Calculated properties

Heusler Ru2TiAl (space group Fm-3m); DFT-r2SCAN; colour parameter L*: 76; a*: -1; CIELAB yellow-blue coordinate b*: -2; CIELAB chroma C*: 2